[DFT-LDA] MnIr3 (I4/mmm), spins up-up-down: DOS within ~0.4 eV of EF = 0.955 states/eV per atom, degree of spin polarisation around EF = 2.26 %, largest on-site spin moment = 2.010 μB
[WC] V2SnO6 (P-31m), ISPIN = 1: DOS within ~0.4 eV of EF = 0.662 states/eV per atom
[r2SCAN meta-GGA] Co2Cu3NiAl6 (Pm), uniaxial strain ε = +4.5% along [001]: DOS within ~0.4 eV of EF = 0.357 states/eV per atom, strain energy = 16.66 meV per atom, σ (uniaxial, tension positive) = 9.831 GPa
[TASK] Ru3Pd3Al5Sn (Cmm2), (001) in-plane biaxial strain of +1%, no out-of-plane cell relaxation: DOS within ~0.4 eV of EF = 0.209 states/eV per atom
[optB88-vdW] TaNb3S8 (Imm2): DOS within ~0.4 eV of EF = 0.693 states/eV per atom
[HSE06 hybrid DFT] Sc3Ag3VTe8 (R-3m), external pressure of 1.5 GPa: DOS within ~0.4 eV of EF = 0.183 states/eV per atom, degree of spin polarisation around EF = 11.02 %, largest on-site spin moment = 2.008 μB
[MS-B86bl] Ni8B3C (P422), -1.2% (110) biaxial strain: DOS within ~0.4 eV of EF = 0.618 states/eV per atom
[rVV10] HfV2SnS8 (P2/m), ISPIN = 1: DOS within ~0.4 eV of EF = 0.696 states/eV per atom, total energy referenced to the ferromagnetically initialised calculation = 101.5 meV per V atom
[TM] Sr3Ga2S6 (I4/mmm): DOS within ~0.4 eV of EF = 0.151 states/eV per atom
[HSE06 hybrid DFT] Ag4In3Sn3 (P2/c), lattice fixed to that of Ni4In3Sn3: DOS within ~0.4 eV of EF = 0.248 states/eV per atom
[r2SCAN meta-GGA] CrV2WN4 (P3m1), P3m1 ordering, 14% unlike pairs: DOS within ~0.4 eV of EF = 0.523 states/eV per atom, ΔE relative to the P-6m2 ordered structure (18% unlike pairs) = 4.989 meV per atom
[SOGGA] FeRh2In (Pm-3m): DOS within ~0.4 eV of EF = 0.744 states/eV per atom, degree of spin polarisation around EF = -60.78 %, largest on-site spin moment = 3.209 μB, magnetocrystalline anisotropy energy (positive for an easy axis) = 0.000 meV per atom, magnetocrystalline anisotropy energy per unit volume (positive values favor an easy axis) = 0.000 MJ/m³, orbital moment of the most magnetic element = 0.069 μB
[SCAN] Nb2SnMoSe8 (Pmm2): DOS within ~0.4 eV of EF = 0.585 states/eV per atom
[DFT (PBEsol)] Co2PtNi2Al5 (P4mm), P4mm ordering, 9% unlike pairs: DOS within ~0.4 eV of EF = 0.477 states/eV per atom
[DFT (PBEsol)] VNbO4 (P2_1/m): DOS within ~0.4 eV of EF = 0.335 states/eV per atom, degree of spin polarisation around EF = 65.31 %, largest on-site spin moment = 1.517 μB
[BEEF-vdW] Y3Rh2ZnAu2 (Ama2), strained +1.5% in shear between [100] and [001]: DOS within ~0.4 eV of EF = 0.604 states/eV per atom
[r2SCAN meta-GGA] NiPtIr12 (P-1), lattice fixed to that of NiPtCu12: DOS within ~0.4 eV of EF = 0.758 states/eV per atom
[HSE06 hybrid DFT] Au3Ag6In2 (C2/m): DOS within ~0.4 eV of EF = 0.238 states/eV per atom
[HISS] Ba3EuTi4O10 (I4/mmm): DOS within ~0.4 eV of EF = 0.126 states/eV per atom, degree of spin polarisation around EF = 72.28 %, largest on-site spin moment = 6.917 μB
[HSE06+D3(BJ)] Sn2Ta2Se7Te (Pm): DOS within ~0.4 eV of EF = 0.287 states/eV per atom
[vdW-DF] PdNi6Ag3Sn2 (P-3m1): DOS within ~0.4 eV of EF = 0.793 states/eV per atom
[r2SCAN meta-GGA] ZrB2C (R-3m): DOS within ~0.4 eV of EF = 0.291 states/eV per atom, VRH shear modulus G = 119.4 GPa, Hill-averaged Young's modulus = 301.1 GPa, c11 = 527.3 GPa, c12 = 134.3 GPa, c13 = 64.68 GPa
[DFT (PBEsol)] Cr3SnN (Pm-3m): DOS within ~0.4 eV of EF = 1.172 states/eV per atom, largest on-site spin moment = 0.801 μB
[r2SCAN meta-GGA] NpSn3 (P4/mmm), +0.5% (100) biaxial strain: DOS within ~0.4 eV of EF = 0.879 states/eV per atom, largest on-site spin moment = 3.990 μB; vs measured: unstrained NpSn3 (AuCu3 type, Pm-3m): ordered moment = 0.29 μB (for Np, from Mössbauer effect, not neutrons)